Within r2SCAN molecular dynamics, the recoil ejection of SiCl from the surface of Si(111) with one chemisorbed chlorine atom on every atop site (kick along the outward normal to the group SiCl as a whole, which has 3 Si-Si bonds to the surface and whose Si lies 2.06 Å below the highest atom, 1.15 nm² cell at 0 K, one trajectory after a recoil of 8.435 eV) is found to have a largest displacement in the slab (as the SiCl comes clear) of 0.15 Å.